Simulation summary

Crystal & Space group & Method & Formation energy per atom [eV per atom] \\
\hline
Cs2RhF5 & P4/mmm & r2SCAN meta-GGA & -2.50 \\
SrSiTaVO8 & P3 & GGA-PBEsol & -2.74 \\